Calculated properties

Crystal; Symmetry; Case; Functional; Remark; Result
Ta₂S₃; -; film with its surfaces parallel to the (110) planes, about 11 Å thick, with Nb for the outermost Ta; DFT-r2SCAN; doubtful: the gap is so narrow that the bands may be crossed or inverted; calculated smallest direct gap 0.061 eV
Zr₈C₃N₂; C2/m; P on the C site (site 2 of 2), 1 in 6; OFR2; doubtful: it includes the strain energy of another functional's geometry; substitution energy 0.8 eV
Zr₃Pt₂PdZn₃; P31m; -; DFT-HSE06; -; density of states within about 0.4 eV of the Fermi level 0.512 states/eV per atom
MnPdNiGa; I-4m2; (100) surface, 9.5 Å film; DFT (LDA); doubtful: it includes the strain energy of another functional's geometry; surface energy 2.0 J/m2
YbBr2; Pbca; (010) surface, 13.5 Å film; DFT-HSE06; -; surface energy 0.4 J/m2
Pt₂AgB; P2₁/m; -; AM05; -; density of states within about 0.2 eV of the Fermi level 0.256 states/eV per atom
B2 PdAl; -; Fe on the Pd site, 1 in 16; MS-PBEl; -; "density of states within about 0.4 eV of the Fermi level 0.348 states/eV per atom; spin polarisation near the Fermi level -3.33 %; net spin moment of the cell 1.93 μB; largest spin moment on one atom 1.751 μB"
Nb₈V; I4/mmm; W on the Nb site (14-fold site), 6.25% W; DFT-r2SCAN; -; "lattice constant a 9.792 Å; lattice constant c 3.264 Å; mean distance from the doped site to its 14 nearest neighbours 2.986 Å; change in volume per atom -0.747 %"
CdZnIn₄O₈; C2/m; neutral interstitial Li atom, 28-atom cell, from the pure elements; r2SCAN+D4; -; formation energy -0.8 eV
LaUW₂B₈; Amm2; -; PET-OMat-S (machine-learned potential); -; bulk modulus 220 GPa
MgScInS₄; Imma; -; evGW0@PBEsol; -; "calculated widest gap near the Fermi level 2.098 eV; calculated gap between filled and empty levels 2.098 eV"
LaNbO₄; P2/c; neutral La-site vacancy, 24-atom cell; DFT-HSE06; -; "calculated gap between filled and empty levels 2.069 eV; net spin moment of the cell 3 μB; largest spin moment on one atom 0.529 μB"
(001) ZrNi₄P₂ surface; P4₂/mnm; 5.3 Å film; DFT-HSE06; -; calculated band gap 0.0 eV
Cs₂TaClBr₅; I4mm; Te on the Cl site, 1 in 4; DFT-PBEsol; -; substitution energy 1.6 eV
MnNi4Ge6; I-42m; -; MACE-MPA-0 (machine-learned potential); -; formation energy -0.1 eV/atom
Sc7TiMo2Al6; C2; -; DFT-HSE06; -; volume 19 Å³/atom
K₂CdGeO₄; I4̄; -; DFT-r2SCAN; -; "calculated widest gap near the Fermi level 2.983 eV; calculated gap between filled and empty levels 2.983 eV"
TiV₅Sb₂; P4̄m2; -; DFT (LDA); -; density of states within about 0.4 eV of the Fermi level 1.173 states/eV per atom
FrLuS2; P63/mmc; (11-20) surface, 6.0 Å film; DFT-PBEsol; -; electron affinity 2.0 eV
(100) RhCuSe₄ surface; P2/m; 14.4 Å film; PET-OMat-S (machine-learned potential); -; surface energy 0.4 J/m2
ZnBF5; C2/c; Bi substituting for Zn, 1 in 4; DFT-HSE06; doubtful: two programs disagree under PBEsol; largest spin moment on one atom 0.231 μB
TaWMo₅; I4mm; neutral Mo-on-Ta antisite, 35-atom cell, from the pure elements; DFT-HSE06; doubtful: it includes the strain energy of another functional's geometry; formation energy 0.8 eV
Ba₄CrCuF₁₂; C2/m; -; DFT-r2SCAN; doubtful; hole mass (harmonic mean over directions) 4.671 m_e
(101̄0) Zn₆S₅Se surface; P31m; 17.2 Å film; DFT-HSE06; -; calculated smallest direct gap 3.367 eV